We ran r2SCAN with HSE06's shift on amorphous niobium lanthanum hafnium oxide (Nb0.46La0.35Hf0.19O2.055) (remark: a learned potential made the glass) and found that its theoretical Tauc band gap is 4.41 eV and its refractive index n at λ = 633 nm is 2.136.

We ran r2SCAN with HSE06's shift on amorphous Hf54Sc46 oxide (remark: a learned potential made the glass) and found that its theoretical Tauc band gap is 5.46 eV and its refractive index n at λ = 633 nm is 2.081.

When amorphous Hf-doped TiO2 (22 cation % Hf) is calculated with r2SCAN with HSE06's shift (remark: a learned potential made the glass), the theoretical Tauc band gap is 4.09 eV and the refractive index n at λ = 633 nm is 2.374.

When amorphous tantalum hafnium niobium oxide (Ta0.66Hf0.19Nb0.15O2.405) is calculated with r2SCAN with HSE06's shift (remark: a learned potential made the glass), the theoretical Tauc band gap is 4.68 eV and the refractive index n at λ = 633 nm is 2.084.